Computed values

Ag diffusion along the coincidence interface of Cu(111) with β-Si3N4(0001) (matched at 9:1 surface cells, rotated by 0°, Si3N4 strained by -0.3% and -0.3%) was studied in r2SCAN (remark: this method missed its lab check; an idealized interface; may depend on the cell's width), where its Em(Ag_i) along [-101], interstitial or interstitialcy equals 2.21 eV and its Em(Ag_i) along [1-21], interstitial or interstitialcy equals 2.21 eV.